Simulation summary

FrTl(SO4)2 (space group R-3) was studied in HSE06, where its calculated least direct gap equals 4.40 eV, its calculated band gap with spin-orbit coupling equals 4.25 eV and its calculated least direct gap with spin-orbit coupling equals 4.37 eV.

rhombohedral MnO6Sc2Sn (space group R3) was studied in r2SCAN+U shifted to the HSE06 gap, where its refractive index at long wavelengths equals 2.00, its electronic permittivity equals 4.00, its refractive index at 589 nm equals 2.04, its birefringence at long wavelengths equals 0.048, its birefringence at 589 nm equals 0.051 and its Abbe number equals 32.

Au4Ga3 (space group I4/mmm) was studied in r2SCAN, where its resistivity times mean free path along worst axis equals 31.0 ×10⁻¹⁶ Ω m².

Within r2SCAN+U+rVV10, RbTlMnCl4 (space group P21/m) is found to have a Curie Weiss temperature of -3.9 K.

trigonal AcK3O9U2 (space group P-3m1) was studied in r2SCAN shifted to the HSE06 gap+SOC, where its refractive index at long wavelengths equals 1.94, its electronic permittivity equals 3.77, its refractive index at 589 nm equals 1.99, its birefringence at long wavelengths equals 0.004, its birefringence at 589 nm equals 0.004 and its Abbe number equals 24.

Within r2SCAN, monoclinic AmCm3(PO4)4 (space group Cm) is found to have a volume of 13.0 Å³/atom.

Within r2SCAN, the Mössbauer signal from 99Ru nuclei in orthorhombic BiRu2Sc6 (space group Immm) is found to have a mean isomer shift against Ru metal of 0.23 mm/s.

triclinic C16H17BrClNO2 (space group P-1) was studied in r2SCAN, where its r2SCAN gap without the coupling equals 4.31 eV.

Within r2SCAN, cubic AuCa2Pt (space group Fm-3m) is found to have a formation energy of -0.89 eV/atom.

Within r2SCAN, Y2Fe17C3 (space group R-3m) is found to have a site moments (Y) of -0.12 μB and a site moments (C) of -0.13 μB.

tetragonal Pd4Sn6Sr (space group I-42m) was studied in r2SCAN, where its mean Bader basin volume (Sr) equals 19.7 Å³, its mean Bader basin volume (Pd) equals 20.4 Å³ and its mean Bader basin volume (Sn) equals 25.1 Å³.

Within r2SCAN+SOC, orthorhombic AsHO5SrZn (space group P212121) is found to have a valence spin splitting of 0.00 meV and a conduction spin splitting of 0.00 meV.

Within r2SCAN+rVV10, monoclinic K2ReBr6 (dipotassium hexabromorhenate) (space group C2/m) is found to have a magnetic moment of 0.00 μB/atom.

Within r2SCAN, Cs3Cm(PO4)2 (space group P-3m1) is found to have a volume of 18.4 Å³/atom.

cubic AgBi5Se8 (space group F-43m) was studied in r2SCAN+rVV10, where its volume equals 31.1 Å³/atom.

Ba2PdCmO6 (space group Fm-3m) was studied in r2SCAN, where its electrons per atom (filled shells, Cm 5f) equals 6.9, its band centre from the Fermi level (filled shells, Cm 5f) equals -1.84 eV, its electrons per atom (filled shells, O 2p) equals 4.9 and its band centre from the Fermi level (filled shells, O 2p) equals -2.50 eV.